Crystal; Space group; Theory; Result
tetragonal CaMg3Au4; P4/mmm; PET-MAD-S 1.6 (machine-learned potential); "elastic modulus C44 29.06 GPa; Poisson's ratio (Voigt–Reuss–Hill average) 0.348; longitudinal wave speed cL in a polycrystal 3.227 km s⁻¹; transverse sound velocity vt of the polycrystalline aggregate 1.556 km s⁻¹; θD^el 194.5 K"
tetragonal Y3Pd2Zn; P4/mmm; PET-OMat-S (machine-learned potential); "elastic modulus C44 32.16 GPa; Poisson's ratio (Voigt–Reuss–Hill average) 0.328; longitudinal wave speed cL in a polycrystal 4.100 km s⁻¹; transverse sound velocity vt of the polycrystalline aggregate 2.073 km s⁻¹; θD^el 246.5 K"
ZrPdCuSn; F-43m; HSE06; "elastic modulus C44 68.73 GPa; Poisson's ratio (Voigt–Reuss–Hill average) 0.377"
V5RhZn2; P-4m2; MACE-MPA-0 (machine-learned potential); "elastic modulus C44 42.63 GPa; Poisson's ratio (Voigt–Reuss–Hill average) 0.332; longitudinal wave speed cL in a polycrystal 5.388 km s⁻¹; transverse sound velocity vt of the polycrystalline aggregate 2.705 km s⁻¹; θD^el 379.7 K"
rhombohedral Sr2InRh3O8; R3m; PBEsol; "elastic modulus C44 4.93 GPa; Poisson's ratio (Voigt–Reuss–Hill average) 0.413"
ZrCuGa5; P4/mmm; PET-OMat-S (machine-learned potential); "elastic modulus C44 32.76 GPa; Poisson's ratio (Voigt–Reuss–Hill average) 0.339; longitudinal wave speed cL in a polycrystal 4.291 km s⁻¹; transverse sound velocity vt of the polycrystalline aggregate 2.116 km s⁻¹; θD^el 273.8 K"
rhombohedral Ru2CoCu; R-3m; PET-OMat-S (machine-learned potential); "elastic modulus C44 91.04 GPa; Poisson's ratio (Voigt–Reuss–Hill average) 0.276; longitudinal wave speed cL in a polycrystal 5.751 km s⁻¹; transverse sound velocity vt of the polycrystalline aggregate 3.199 km s⁻¹; θD^el 454.2 K"
Hg6MgS2Se5; R3m; MACE-MPA-0+D3(BJ) (machine-learned potential); "elastic modulus C44 9.08 GPa; Poisson's ratio (Voigt–Reuss–Hill average) 0.391; longitudinal wave speed cL in a polycrystal 2.956 km s⁻¹; transverse sound velocity vt of the polycrystalline aggregate 1.251 km s⁻¹; θD^el 138.5 K"
cubic LaYPdZn; F-43m; PBEsol; "elastic modulus C44 21.00 GPa; intraband plasma frequency ωp (isotropic average) 4.028 eV; orientationally averaged ρλ figure of merit 14.51 10⁻¹⁶ Ω m²; Poisson's ratio (Voigt–Reuss–Hill average) 0.373; longitudinal wave speed cL in a polycrystal 3.715 km s⁻¹; transverse sound velocity vt of the polycrystalline aggregate 1.671 km s⁻¹"
tetragonal Co4Pt5; I4/mmm; EAM (force field); "elastic modulus C44 97.67 GPa; Poisson's ratio (Voigt–Reuss–Hill average) 0.373; longitudinal wave speed cL in a polycrystal 4.473 km s⁻¹; transverse sound velocity vt of the polycrystalline aggregate 2.011 km s⁻¹; θD^el 286.3 K"
B2NP; I-42d; SevenNet-l3i5 (machine-learned potential); "elastic modulus C44 166.1 GPa; Poisson's ratio (Voigt–Reuss–Hill average) 0.233; empirically estimated Vickers hardness 21.34 GPa; longitudinal wave speed cL in a polycrystal 11.19 km s⁻¹; transverse sound velocity vt of the polycrystalline aggregate 6.606 km s⁻¹; θD^el 1066 K"
cubic Ti2MoRu; Fm-3m; PBEsol; "elastic modulus C44 57.29 GPa; Poisson's ratio (Voigt–Reuss–Hill average) 0.344; longitudinal wave speed cL in a polycrystal 6.077 km s⁻¹; transverse sound velocity vt of the polycrystalline aggregate 2.966 km s⁻¹; θD^el 405.4 K"
Fe4HfSi3; P4/mmm; HSE06; "elastic modulus C44 137.5 GPa; Poisson's ratio (Voigt–Reuss–Hill average) 0.246; longitudinal wave speed cL in a polycrystal 7.244 km s⁻¹; transverse sound velocity vt of the polycrystalline aggregate 4.203 km s⁻¹; θD^el 620.1 K"
tetragonal Ca4AsSe2Cl; I4/mmm; LDA; "elastic modulus C44 26.93 GPa; Γ-point frequency of the computational cell's topmost phonon branch 229.9 cm-1; Poisson's ratio (Voigt–Reuss–Hill average) 0.220; longitudinal wave speed cL in a polycrystal 5.169 km s⁻¹; transverse sound velocity vt of the polycrystalline aggregate 3.097 km s⁻¹; θD^el 351.4 K"
tetragonal In3GaSb4; P-4m2; LDA; "elastic modulus C44 31.31 GPa; Poisson's ratio (Voigt–Reuss–Hill average) 0.285; empirically estimated Vickers hardness 3.663 GPa; longitudinal wave speed cL in a polycrystal 3.727 km s⁻¹; transverse sound velocity vt of the polycrystalline aggregate 2.044 km s⁻¹; θD^el 213.2 K"
cubic CdY2Ag; Fm-3m; r2SCAN; "elastic modulus C44 38.97 GPa; Poisson's ratio (Voigt–Reuss–Hill average) 0.313; longitudinal wave speed cL in a polycrystal 3.976 km s⁻¹; transverse sound velocity vt of the polycrystalline aggregate 2.075 km s⁻¹; θD^el 236.5 K"
tetragonal Sr2CoAuN; P4/mmm; PET-OMat-S (machine-learned potential); "elastic modulus C44 22.25 GPa; Poisson's ratio (Voigt–Reuss–Hill average) 0.286; longitudinal wave speed cL in a polycrystal 3.961 km s⁻¹; transverse sound velocity vt of the polycrystalline aggregate 2.167 km s⁻¹; θD^el 260.4 K"
hexagonal TiMo2SiC2; P63/mmc; PET-OMAD-S (machine-learned potential); "elastic modulus C44 179.3 GPa; Poisson's ratio (Voigt–Reuss–Hill average) 0.274; longitudinal wave speed cL in a polycrystal 7.566 km s⁻¹; transverse sound velocity vt of the polycrystalline aggregate 4.221 km s⁻¹; θD^el 619.9 K"
rhombohedral Ti2InS; R3m; PET-MAD-S 1.6 (machine-learned potential); "elastic modulus C44 65.48 GPa; Poisson's ratio (Voigt–Reuss–Hill average) 0.283; longitudinal wave speed cL in a polycrystal 5.636 km s⁻¹; transverse sound velocity vt of the polycrystalline aggregate 3.101 km s⁻¹; θD^el 395.4 K"
trigonal Ta2NbSiC4; P3m1; MACE-MPA-0 (machine-learned potential); "elastic modulus C44 28.07 GPa; Poisson's ratio (Voigt–Reuss–Hill average) 0.384; longitudinal wave speed cL in a polycrystal 5.124 km s⁻¹; transverse sound velocity vt of the polycrystalline aggregate 2.223 km s⁻¹; θD^el 315.7 K"
cubic MgCaAuAg; F-43m; HSE06; "elastic modulus C44 11.53 GPa; Poisson's ratio (Voigt–Reuss–Hill average) 0.391; longitudinal wave speed cL in a polycrystal 3.163 km s⁻¹; transverse sound velocity vt of the polycrystalline aggregate 1.337 km s⁻¹; θD^el 161.5 K"
tetragonal MgZr2Ga; P4/mmm; PET-MAD-S 1.6 (machine-learned potential); "elastic modulus C44 72.71 GPa; Poisson's ratio (Voigt–Reuss–Hill average) 0.272; longitudinal wave speed cL in a polycrystal 4.952 km s⁻¹; transverse sound velocity vt of the polycrystalline aggregate 2.770 km s⁻¹; θD^el 338.3 K"
hexagonal Ti2Sn; P63/mmc; PET-OMAD-S (machine-learned potential); "elastic modulus C44 45.50 GPa; Poisson's ratio (Voigt–Reuss–Hill average) 0.296; longitudinal wave speed cL in a polycrystal 5.253 km s⁻¹; transverse sound velocity vt of the polycrystalline aggregate 2.828 km s⁻¹; θD^el 360.8 K"
hexagonal Zr3ZnPtNiAl3; P-6; MACE-MPA-0 (machine-learned potential); "elastic modulus C44 77.19 GPa; Poisson's ratio (Voigt–Reuss–Hill average) 0.318; longitudinal wave speed cL in a polycrystal 5.185 km s⁻¹; transverse sound velocity vt of the polycrystalline aggregate 2.677 km s⁻¹; θD^el 346.0 K"
trigonal CoPdNi4; P3m1; PET-OMat-S (machine-learned potential); "elastic modulus C44 72.31 GPa; Poisson's ratio (Voigt–Reuss–Hill average) 0.307; longitudinal wave speed cL in a polycrystal 5.714 km s⁻¹; transverse sound velocity vt of the polycrystalline aggregate 3.014 km s⁻¹; θD^el 442.2 K"
trigonal Ga3AlN3P; P3m1; MACE-MPA-0 (machine-learned potential); "elastic modulus C44 57.92 GPa; Poisson's ratio (Voigt–Reuss–Hill average) 0.266; empirically estimated Vickers hardness 9.764 GPa; longitudinal wave speed cL in a polycrystal 6.483 km s⁻¹; transverse sound velocity vt of the polycrystalline aggregate 3.658 km s⁻¹; θD^el 511.6 K"
rhombohedral LaScO2; R-3m; r2SCAN; "elastic modulus C44 46.98 GPa; Poisson's ratio (Voigt–Reuss–Hill average) 0.313; longitudinal wave speed cL in a polycrystal 6.005 km s⁻¹; transverse sound velocity vt of the polycrystalline aggregate 3.135 km s⁻¹; θD^el 387.6 K"
MgTi2Ir; Fm-3m; PBEsol; "elastic modulus C44 53.98 GPa; intraband plasma frequency ωp (isotropic average) 2.969 eV; orientationally averaged ρλ figure of merit 14.09 10⁻¹⁶ Ω m²; Poisson's ratio (Voigt–Reuss–Hill average) 0.373; longitudinal wave speed cL in a polycrystal 5.087 km s⁻¹; transverse sound velocity vt of the polycrystalline aggregate 2.289 km s⁻¹"
hexagonal CaAgGe; P63/mmc; PBEsol; "elastic modulus C44 35.92 GPa; intraband plasma frequency ωp (isotropic average) 5.068 eV; ab-plane unscreened plasma frequency 3.952 eV; Drude plasma frequency for light polarized along c 6.769 eV; orientationally averaged ρλ figure of merit 13.46 10⁻¹⁶ Ω m²; in-plane ρ0 × λ (⊥ c) 21.46 10⁻¹⁶ Ω m²"
trigonal MgScCuP2; P3m1; PET-MAD-S 1.6 (machine-learned potential); "elastic modulus C44 44.48 GPa; Poisson's ratio (Voigt–Reuss–Hill average) 0.226; longitudinal wave speed cL in a polycrystal 5.913 km s⁻¹; transverse sound velocity vt of the polycrystalline aggregate 3.518 km s⁻¹; θD^el 445.5 K"
rhombohedral Pt2Ag3; R-3m; EAM (force field); "elastic modulus C44 36.53 GPa; Poisson's ratio (Voigt–Reuss–Hill average) 0.359; longitudinal wave speed cL in a polycrystal 3.844 km s⁻¹; transverse sound velocity vt of the polycrystalline aggregate 1.800 km s⁻¹; θD^el 241.4 K"
rhombohedral KNaSe6At2; R3; PBEsol; elastic modulus C44 1.71 GPa